Al2Ni [P-3m1, #164]; DFT (PBE) (remark: without LO-TO splitting); highest phonon wavenumber at q = 0 (without LO–TO splitting): 350 1/cm